r2SCAN gives VMnCo4Ga2 in R-3m, no. 166 (R-3m-ordered, unlike-pair fraction 50%) a formation energy of -0.25 eV atom⁻¹.

r2SCAN gives LaLuH2O2S2 in Pm, no. 6 a formation energy of -2.25 eV atom⁻¹.